Q: What does r²SCAN on r²SCAN+rVV10 geometries give for reacted butanal (turned into C5H11O (with CH3 from the slab, on Si)) on a-SiO2 with 2.1 OSiMe3/nm² and 2.1 OH/nm² (areal coverage of 0.69 per square nanometer) (remark: one small patch, and a learned potential made the glass; the surface is metastable, as it has a lower form; other products may be lower)?
A: The adsorbate-induced vacuum level shift relative to the adsorbate-free surface is -0.03 eV.

Task: estimate the r²SCAN on r²SCAN+rVV10 geometries result for intact adsorbed hexafluorobutadiene on bare, unpassivated (001) surface of the monoclinic polymorph of HfO2 (areal coverage of 0.95 per square nanometer) (remark: the surface is metastable, as it has a lower form; at best metastable, as a reacted form is lower; a bond of the surface opens).
Answer: adsorbate-induced vacuum level shift relative to the adsorbate-free surface 0.11 eV

Q: What does r²SCAN on r²SCAN+rVV10 geometries give for intact adsorbed BF3 on hydroxylated monoclinic ZrO2(-111), with 4.5 bridging OH per nm² (coverage 0.75 per nm²) (remark: a bond of the surface opens)?
A: The adsorbate-induced vacuum level shift relative to the adsorbate-free surface is 0.33 eV.

Q: What does r²SCAN on r²SCAN+rVV10 geometries give for intact adsorbed H2O2 on amorphous InGaZnO4 with 6.9 OH groups/nm² (areal coverage of 0.86 per square nanometer) (remark: one small patch, and a learned potential made the glass; the surface is metastable, as it has a lower form)?
A: The adsorbate-induced vacuum level shift relative to the adsorbate-free surface is -0.05 eV.

Task: estimate the r²SCAN on r²SCAN+rVV10 geometries result for intact adsorbed Hf(NMe2)4 on AlN(10-10), with one F on each top Al and one H on each top N (areal coverage of 1.08 per square nanometer).
Answer: adsorbate-induced vacuum level shift relative to the adsorbate-free surface -1.31 eV